Crystal & Space group & Case & Theory & Result \\
\hline
RbBaBiF6 & P3 & - & r²SCAN & mean atomic volume 17.2 Å³ per atom \\
H$_{3}$CO-Si-Si-NH$_{2}$ dimer structure (ε = −1%) & - & - & Quantum ESPRESSO (PBE, equivalent core) & ΔBE(Si 2p, left atom) 0.93 eV; 2p core-level shift (CLS) of the right-hand silicon atom 0.68 eV \\
PdS6Cl2 & Cmce & - & G0W0 from r²SCAN & theoretical E$_{g}$ (G0W0) 1.99 eV \\
inverse perovskite PbCa$_{3}$O & - & - & r²SCAN & formation enthalpy -1.76 eV per atom \\
beta-thorium tetrachloride & - & interstitial H & the study of a defect (r²SCAN+rVV10, against HSE06's band edges) & ΔE$_{f}$ of the defect at midgap under optimal growth conditions for its formation 1.71 eV \\
PbCdF6 & R-3 & - & r²SCAN & mean atomic volume 15.6 Å³ per atom \\
defect chalcopyrite cadmium gallium selenide & - & - & HSE06+D3 & net magnetic moment μ 0.00 μ_B/atom \\
chalcopyrite CaGeN$_{2}$ & - & - & r²SCAN & theoretical E$_{gap}$ 3.35 eV \\
cadmium metaarsenate & No. 162 & - & HSE & theoretical E$_{gap}$ 4.25 eV \\
InAs$_{4}$O$_{6}$I & No. 191 & - & HSE & theoretical smallest direct band-gap energy E$_{g}$,dir 4.15 eV \\
TlSbO3 & P-31c & (0001) surface & r²SCAN+rVV10 & ionization energy (IE) calculated with a semilocal XC functional 5.37 eV; electron affinity at the semilocal level 2.69 eV \\
Cu$_{2}$Pd & No. 164 & (10$\bar{1}$0) face & GGA-PBE & electron work function 4.72 eV \\